First-principles data

- 6-atom zinc nucleus on α-cristobalite SiO2(101) bearing 4.9 single (non-geminal) silanols per nm², lowest-energy 3D or upright configuration: r²SCAN+rVV10 shortest intracluster Zn–Zn distance 2.53 Å, nearest-neighbour distance to surface O 2.41 Å, Bader net charge on the supported cluster (positive = electron-deficient) 0.18 e, Hirshfeld-partitioned net spin moment on the supported cluster 0.0 Bohr magnetons, E_adh (vs. isolated cluster at its as-adsorbed geometry, positive if bound) 0.85 eV
- 5-atom Zn cluster on the hydroxylated α-Al2O3(0001) surface (bridging OH density 15.3 nm⁻²), lowest-energy 3D or upright configuration: r²SCAN+rVV10 shortest intracluster Zn–Zn distance 2.49 Å, nearest-neighbour distance to surface O 2.11 Å, Bader net charge on the supported cluster (positive = electron-deficient) 0.06 e, Hirshfeld-partitioned net spin moment on the supported cluster 0.0 Bohr magnetons, E_adh (vs. isolated cluster at its as-adsorbed geometry, positive if bound) 1.28 eV
- Zn_4 cluster adsorbed on Ir(111), lowest-energy 3D or upright configuration: r²SCAN+rVV10 shortest intracluster Zn–Zn distance 2.46 Å, nearest-neighbour distance to surface Ir 2.49 Å, Bader net charge on the supported cluster (positive = electron-deficient) 1.08 e, Hirshfeld-partitioned net spin moment on the supported cluster 0.0 Bohr magnetons, E_adh (vs. isolated cluster at its as-adsorbed geometry, positive if bound) 6.56 eV
- a 3-atom Zn cluster on 4H-SiC(0001), with one H on each top Si atom, lowest heaped or upright form: r²SCAN+rVV10 (remark: the heaped form may be barely stable, or a saddle) shortest intracluster Zn–Zn distance 2.70 Å, nearest-neighbour distance to surface H 2.97 Å, Bader net charge on the supported cluster (positive = electron-deficient) 0.04 e, Hirshfeld-partitioned net spin moment on the supported cluster 0.0 Bohr magnetons, E_adh (vs. isolated cluster at its as-adsorbed geometry, positive if bound) 0.22 eV
- Zn cluster with 3 atoms on θ-TaN(0001), the next N sites being fully occupied by NH, minimum-energy surface-parallel geometry: GGA-PBEsol (remark: an idealized termination) shortest intracluster Zn–Zn distance 2.67 Å, nearest-neighbour distance to surface H 2.51 Å, Bader net charge on the supported cluster (positive = electron-deficient) 0.05 e, Hirshfeld-partitioned net spin moment on the supported cluster 0.0 Bohr magnetons, E_adh (vs. isolated cluster at its as-adsorbed geometry, positive if bound) 0.46 eV